Simulation summary

When orthorhombic RbCu₂PaS₄ (space group Ama2, #40) is calculated with an optimally tuned hybrid (PBE-based, with a spin-orbit correction), the calculated E_g,dir − E_g,fund (OT hybrid functional) is 0.00 eV. When hexagonal InTe (space group P-6m2, #187) is calculated with an optimally tuned hybrid (PBE-based, with a spin-orbit correction), the calculated E_g,dir − E_g,fund (OT hybrid functional) is 0.00 eV. When cubic PbZrO₃ (space group Pm-3m, #221) is calculated with an optimally tuned hybrid (PBE-based, with a spin-orbit correction), the calculated E_g,dir − E_g,fund (OT hybrid functional) is 0.00 eV. We ran an optimally tuned hybrid (PBE-based, with a spin-orbit correction) on orthorhombic BiSc₂SbO₈ (space group Imm2, #44) and found that its calculated E_g,dir − E_g,fund (OT hybrid functional) is 0.00 eV. When cubic PbBe₄TiO₇ (space group F-43m, #216) is calculated with an optimally tuned hybrid (PBE-based, with a spin-orbit correction), the calculated E_g,dir − E_g,fund (OT hybrid functional) is 0.05 eV. We ran an optimally tuned hybrid (PBE-based, with a spin-orbit correction) on trigonal BaCu₂SnS₄ (space group P3₁21, #152) and found that its calculated E_g,dir − E_g,fund (OT hybrid functional) is 0.01 eV. We ran an optimally tuned hybrid (PBE-based) on H8Si9C4O15F6 (space group P1) and found that its calculated E_g,dir − E_g,fund (OT hybrid functional) is 0.00 eV, its tuned short-range Fock exchange fraction α is 43.2 % and its quadratic spread of the Wannier function used to tune the functional is 1.92 Å². When tetragonal BaAgCuGeS₄ (space group I-4, #82) is calculated with an optimally tuned hybrid (PBE-based, with a spin-orbit correction), the calculated E_g,dir − E_g,fund (OT hybrid functional) is 0.24 eV. We ran an optimally tuned hybrid (PBE-based, with a spin-orbit correction) on Li3BaCaPN4 (space group P-1) and found that its calculated E_g,dir − E_g,fund (OT hybrid functional) is 0.17 eV. When trigonal ScH₂Cl (space group P-3m1, #164) is calculated with an optimally tuned hybrid (PBE-based), the calculated E_g,dir − E_g,fund (OT hybrid functional) is 0.15 eV, the tuned short-range Fock exchange fraction α is 27.5 % and the quadratic spread of the Wannier function used to tune the functional is 1.67 Å². When tetragonal CdP₂ is calculated with an optimally tuned hybrid (PBE-based, with a spin-orbit correction), the calculated E_g,dir − E_g,fund (OT hybrid functional) is 0.17 eV. When orthorhombic SrCuSbS₃ (space group Pmn2₁, #31) is calculated with an optimally tuned hybrid (PBE-based, with a spin-orbit correction), the calculated E_g,dir − E_g,fund (OT hybrid functional) is 0.00 eV. We ran an optimally tuned hybrid (PBE-based, with a spin-orbit correction) on tetragonal CdZnTe₂ (space group I-42d, #122) and found that its calculated E_g,dir − E_g,fund (OT hybrid functional) is 0.00 eV. We ran an optimally tuned hybrid (PBE-based, with a spin-orbit correction) on rhombohedral CdAlSbSe (space group R3m, #160) and found that its calculated E_g,dir − E_g,fund (OT hybrid functional) is 0.00 eV. We ran an optimally tuned hybrid (PBE-based, with a spin-orbit correction) on tetragonal GeSiS₄ (space group I-4, #82) and found that its calculated E_g,dir − E_g,fund (OT hybrid functional) is 0.23 eV. When TlGaF6 (space group R-3) is calculated with an optimally tuned hybrid (PBE-based, with a spin-orbit correction), the calculated E_g,dir − E_g,fund (OT hybrid functional) is 0.02 eV. We ran an optimally tuned hybrid (PBE-based, with a spin-orbit correction) on triclinic Ca₂Cd₁₅Al₂Si₆O₃₂ (space group P-1, #2) and found that its calculated E_g,dir − E_g,fund (OT hybrid functional) is 0.00 eV. We ran an optimally tuned hybrid (PBE-based) on Tb2Ge2O7 (space group C2/m) (remark: 4f levels left out) and found that its calculated E_g,dir − E_g,fund (OT hybrid functional) is 0.00 eV, its tuned short-range Fock exchange fraction α is 31.5 % and its quadratic spread of the Wannier function used to tune the functional is 0.87 Å². We ran an optimally tuned hybrid (PBE-based) on Nd2SeS2 (space group Pnma) (remark: 4f levels left out) and found that its calculated E_g,dir − E_g,fund (OT hybrid functional) is 0.00 eV, its tuned short-range Fock exchange fraction α is 32.5 % and its quadratic spread of the Wannier function used to tune the functional is 2.92 Å². When triclinic Lu₂HfS₅ (space group P-1, #2) is calculated with an optimally tuned hybrid (PBE-based, with a spin-orbit correction), the calculated E_g,dir − E_g,fund (OT hybrid functional) is 0.24 eV. When rhombohedral KSnP (space group R3m, #160) is calculated with an optimally tuned hybrid (PBE-based, with a spin-orbit correction), the calculated E_g,dir − E_g,fund (OT hybrid functional) is 0.39 eV. We ran an optimally tuned hybrid (PBE-based, with a spin-orbit correction) on MgIn2Se4 (space group Imma) and found that its calculated E_g,dir − E_g,fund (OT hybrid functional) is 0.03 eV. We ran an optimally tuned hybrid (PBE-based, with a spin-orbit correction) on LiBiS2 (space group Cmme) and found that its calculated E_g,dir − E_g,fund (OT hybrid functional) is 0.02 eV. When orthorhombic Ga₂S₃ (space group Imm2, #44) is calculated with an optimally tuned hybrid (PBE-based, with a spin-orbit correction), the calculated E_g,dir − E_g,fund (OT hybrid functional) is 0.13 eV.